Formula; Space group; Case; Theory; Remark; Result
hexagonal ScHAt₂; P6₃/mmc; -; rVV10; -; wavenumber of the lowest-lying optical phonon at the Brillouin zone centre (negative if imaginary) 12.61 cm-1
orthorhombic niobium phosphide; Pnma; -; hybrid DFT (HSE06); -; wavenumber of the lowest-lying optical phonon at the Brillouin zone centre (negative if imaginary) 123.9 cm-1
tetragonal LiAg₃I₄; I-42m; (001) biaxial strain, ε = +2%; DFT (r2SCAN); -; "wavenumber of the lowest-lying optical phonon at the Brillouin zone centre (negative if imaginary) 25.73 cm-1; mean high-frequency relative permittivity 4.129; directionally averaged long-wavelength refractive index 2.032; linear birefringence (e-ray index minus o-ray index) -0.031"
tetragonal KNa₂VO₄; I-42m; at p = 5 GPa; PET-MAD-S 1.6 (machine-learned potential); -; wavenumber of the lowest-lying optical phonon at the Brillouin zone centre (negative if imaginary) 148.4 cm-1
tetragonal BaMg₂Cu₂; I4/mmm; ε_[001] = +1.5%, uniaxial; PET-OMat-S (machine-learned potential); -; wavenumber of the lowest-lying optical phonon at the Brillouin zone centre (negative if imaginary) 90.22 cm-1
D019 Ni₃Sn; -; +2.4% [1-100] uniaxial strain, lateral dimensions fixed; DFT (PBEsol); -; wavenumber of the lowest-lying optical phonon at the Brillouin zone centre (negative if imaginary) 96.55 cm-1
TiPd7; Fm-3m; -; DFT (PBEsol); -; wavenumber of the lowest-lying optical phonon at the Brillouin zone centre (negative if imaginary) 41.68 cm-1
orthorhombic YAl; Cmcm; -; HSE03; doubtful: it relaxed to a cell whose proportions differ from the given one's by over 8%; wavenumber of the lowest-lying optical phonon at the Brillouin zone centre (negative if imaginary) 125.1 cm-1
trigonal Mn₃Al₂Sn; P-3m1; -; DFT (PBEsol); -; wavenumber of the lowest-lying optical phonon at the Brillouin zone centre (negative if imaginary) 113.3 cm-1
monoclinic Ge₃S₅Se; Cm; +3% biaxial (001) strain at constant perpendicular cell length; rVV10; -; wavenumber of the lowest-lying optical phonon at the Brillouin zone centre (negative if imaginary) 62.48 cm-1
MgSiO3; R3c; -; rigid-ion Morse (force field); -; wavenumber of the lowest-lying optical phonon at the Brillouin zone centre (negative if imaginary) 200.7 cm-1
hexagonal Hf₄C₂SbP; P-6m2; -; DFT (PBEsol); -; "wavenumber of the lowest-lying optical phonon at the Brillouin zone centre (negative if imaginary) 70.89 cm-1; basal-plane ρ_e-ph at room temperature 39.65 μΩ cm; phonon-limited resistivity along the c axis at room temperature 257.7 μΩ cm; λ 0.666; electron mean free path at room temperature 3.593 nm"
solid hydrogen peroxide (HO); P4₁2₁2; (110) biaxial strain, ε = +2.4%; HSE06+D3; -; wavenumber of the lowest-lying optical phonon at the Brillouin zone centre (negative if imaginary) 86.13 cm-1
rhombohedral ScZnGa₂; R-3m; -; PET-MAD-S 1.6 (machine-learned potential); -; wavenumber of the lowest-lying optical phonon at the Brillouin zone centre (negative if imaginary) 98.23 cm-1
rhombohedral perovskite BiAlO₃; -; -; DFT (r2SCAN); -; "wavenumber of the lowest-lying optical phonon at the Brillouin zone centre (negative if imaginary) 76.86 cm-1; mean high-frequency relative permittivity 5.428; directionally averaged long-wavelength refractive index 2.330; linear birefringence (e-ray index minus o-ray index) -0.062"
rhombohedral ordered HgS₀.₂₅Se₀.₇₅; R-3m; -; DFT (PBEsol); -; wavenumber of the lowest-lying optical phonon at the Brillouin zone centre (negative if imaginary) -71.86 cm-1
HfMo3C2N2; P-3m1; -; DFT (PBEsol); -; wavenumber of the lowest-lying optical phonon at the Brillouin zone centre (negative if imaginary) 112.1 cm-1
2H-tungsten disulfide; -; under +3.38% shear between [11-20] and [0001]; r²SCAN+D3(BJ); -; wavenumber of the lowest-lying optical phonon at the Brillouin zone centre (negative if imaginary) 22.91 cm-1
rhombohedral CoPt; R-3m; -; DFT (r2SCAN); -; wavenumber of the lowest-lying optical phonon at the Brillouin zone centre (negative if imaginary) -61.57 cm-1
monoclinic SnPtS₃Se; Cm; ε_[001] = +1%, uniaxial; rVV10; -; wavenumber of the lowest-lying optical phonon at the Brillouin zone centre (negative if imaginary) 84.73 cm-1
alpha′-Ag3In; Pm-3m; -; HSE12; -; wavenumber of the lowest-lying optical phonon at the Brillouin zone centre (negative if imaginary) 92.85 cm-1
monoclinic Sr₂Ge₄Sb₃As; Cm; lattice fixed to that of Sr₂Sn₄Sb₃As; DFT (r2SCAN); -; wavenumber of the lowest-lying optical phonon at the Brillouin zone centre (negative if imaginary) 28.96 cm-1
monoclinic Cs₂SnCl₄Br₂; C2/m; -; DFT (r2SCAN); -; "wavenumber of the lowest-lying optical phonon at the Brillouin zone centre (negative if imaginary) 34.46 cm-1; mean high-frequency relative permittivity 2.921; directionally averaged long-wavelength refractive index 1.709"
InGa3P4; Pm; at 6 GPa; DFT (r2SCAN); -; wavenumber of the lowest-lying optical phonon at the Brillouin zone centre (negative if imaginary) 52.93 cm-1